DFT results

Compound & System & Functional & Remark & Result \\
\hline
amorphous SiO$_2$ with 4.1 OH/nm² & band of the Si-O stretch of OH bonded to Si (mixed with the motion of the slab's own bonds; 3 modes per cell), slab model with a cell area of 1.5 nm² & HSE06-D3(BJ) & such values missed their lab check in r2SCAN+rVV10; one small patch, and a learned potential made the glass & harmonic wavenumber (intensity-weighted mean) 937 cm-1 \\
H-capped (001) face of silicon with 2×1 periodicity & band of the bend of SiH bonded to B and two Si (mixed with the wag of BH2 bonded to two Si; the lower in wavenumber of 2 such; one mode per cell) at the reacting site after the step BH3(g) + H* → BH2* + H2(g) (at a surface Si atom), slab model with a cell area of 2.4 nm² & rev-vdW-DF2 & the product may have lower forms & harmonic wavenumber 543 cm-1 \\
F-covered amorphous HfO$_2$ (6.7 F nm⁻²) & band of the antisymmetric Hf-O stretch of O bonded to three Hf (mixed with the Hf-F stretch of F bonded to Hf; skeletal bend at Hf bonded to F and five O; one mode per cell), slab model with a cell area of 1.2 nm² & GGA-PBEsol & such values missed their lab check in r2SCAN+rVV10; one small patch, and a learned potential made the glass & harmonic wavenumber 680 cm-1 \\
bare ruthenium (0001) substrate & band of the in-plane vibration of H bonded to three Ru (2 modes per cell) at the reacting site before the step F* + H* → HF (earlier: HF dissociates at a bond to H), slab model with a cell area of 1.0 nm² & rev-vdW-DF2 & such values missed their lab check in r2SCAN+rVV10 & harmonic wavenumber (intensity-weighted mean) 768 cm-1 \\